Compound  Symmetry  Method  Result
Rb₂LiRh₃F₁₂  R-3m, #166  r²SCAN shifted to the HSE06 gap  static index of refraction (electronic only) 1.67; high-frequency dielectric constant 2.80; real part of the complex refractive index at 589 nm 1.72; Δn (long-wavelength limit) 0.039; double refraction for 589 nm light 0.068; constringence 20
KAlSn₂F₈  P-1, #2  r²SCAN shifted to the HSE06 gap  static index of refraction (electronic only) 1.60; high-frequency dielectric constant 2.56; real part of the complex refractive index at 589 nm 1.63; Δn (long-wavelength limit) 0.037; double refraction for 589 nm light 0.044; constringence 30
He  Fm-3m  r²SCAN+rVV10 shifted to the HSE06 gap  static index of refraction (electronic only) 1.02; high-frequency dielectric constant 1.04; real part of the complex refractive index at 589 nm 1.02; constringence 210; absorption threshold for vertical transitions at α = 1 μm⁻¹ 17.65 eV; calculated E_onset − Eg 0.34 eV
Tl₂CaGeCl₆  R-3, #148  r²SCAN+rVV10 shifted to the HSE06 gap  static index of refraction (electronic only) 1.99; high-frequency dielectric constant 3.94; real part of the complex refractive index at 589 nm 2.05; Δn (long-wavelength limit) 0.036; double refraction for 589 nm light 0.037; constringence 22
Cs₂Li₂TiO₄  P-1, #2  r²SCAN shifted to the HSE06 gap  static index of refraction (electronic only) 1.79; high-frequency dielectric constant 3.20; real part of the complex refractive index at 589 nm 1.82; Δn (long-wavelength limit) 0.040; double refraction for 589 nm light 0.043; constringence 39
CeNiNpO₆  P-31c, #163  r²SCAN+U shifted to the HSE06 gap  static index of refraction (electronic only) 2.29; high-frequency dielectric constant 5.26; real part of the complex refractive index at 589 nm 2.41; Δn (long-wavelength limit) 0.019; double refraction for 589 nm light 0.011; constringence 13
Sr₂CaWO₆  Pmmn, #59  r²SCAN shifted to the HSE06 gap  static index of refraction (electronic only) 1.99; high-frequency dielectric constant 3.97; real part of the complex refractive index at 589 nm 2.04; Δn (long-wavelength limit) 0.012; double refraction for 589 nm light 0.014; constringence 27
tetragonal YNbO4  I41/a  r²SCAN shifted to the HSE06 gap  static index of refraction (electronic only) 2.08; high-frequency dielectric constant 4.34; real part of the complex refractive index at 589 nm 2.12; Δn (long-wavelength limit) 0.081; double refraction for 589 nm light 0.088; constringence 38
CsNaPtP2  Cmcm  r²SCAN+rVV10 shifted to the HSE06 gap  static index of refraction (electronic only) 3.11; high-frequency dielectric constant 9.68; real part of the complex refractive index at 589 nm 3.79; Δn (long-wavelength limit) 1.013; double refraction for 589 nm light 1.047; absorption threshold for vertical transitions at α = 1 μm⁻¹ 1.16 eV
CaMg(TeO₃)₂  C2/c, #15  r²SCAN shifted to the HSE06 gap  static index of refraction (electronic only) 1.84; high-frequency dielectric constant 3.39; real part of the complex refractive index at 589 nm 1.88; Δn (long-wavelength limit) 0.094; double refraction for 589 nm light 0.104; constringence 28
LiSnVCl₆  P-31c, #163  r²SCAN+U shifted to the HSE06 gap  static index of refraction (electronic only) 2.02; high-frequency dielectric constant 4.08; real part of the complex refractive index at 589 nm 2.14; Δn (long-wavelength limit) 0.015; double refraction for 589 nm light 0.001; absorption threshold for vertical transitions at α = 1 μm⁻¹ 2.25 eV
Li₃BS₃  Pnma, #62  r²SCAN shifted to the HSE06 gap  static index of refraction (electronic only) 1.94; high-frequency dielectric constant 3.78; real part of the complex refractive index at 589 nm 2.00; Δn (long-wavelength limit) 0.199; double refraction for 589 nm light 0.227; constringence 24